Calculated properties

formula & system & functional & remark & stable charge state at the VBM of Al$_{0.25}$Ga$_{0.75}$N [e] & stable charge state for the Fermi level at the Al$_{0.25}$Ga$_{0.75}$N conduction band minimum [e] \\
\hline
an N dangling bond (backed by two Si) near the interface of Si3N4 on the polar faces of Al0.25Ga0.75N & 3.4 Å into the amorphous Si3N4 from interface 2, the N face, (000-1), of Al0.25Ga0.75N against Si3N4 & TASK & one site in one model; shallow levels aren't counted; the defect moves or rebonds away from this site & 1 & -1 \\
O vacancy close to the Al$_{0.25}$Ga$_{0.75}$N(0001)/Al$_{2}$O$_{3}$ interface & 0.8 Å into the amorphous Al2O3 from interface 1, the Ga face, (0001), of Al0.25Ga0.75N against Al2O3 & r²SCAN & one site in one model; shallow levels aren't counted; a nearby site is lower; a lower state of another sort isn't counted; a lower structure may be missing & 2 & 0.00 \\